Calculated properties

rev-vdW-DF2//r²SCAN+rVV10 run on amorphous SiO2 with 4.1×10¹⁴ OH/cm², tricarbonyl(trimethylenemethane)ruthenium adsorbed on a full inhibitor layer of trimethoxy(phenyl)silane (bound by SiPh(OMe)3 + H* → SiC8H11O2* + CH4O; 2.1 per nm²), less one molecule per cell,, surface cell area 1.45 nm² (remark: not checked against measurements; one patch of a glass that a learned potential made; the reference layer relaxed to a lower form; the slab has a lower form) finished: molecular adsorption energy (negative if bound) = -0.68 eV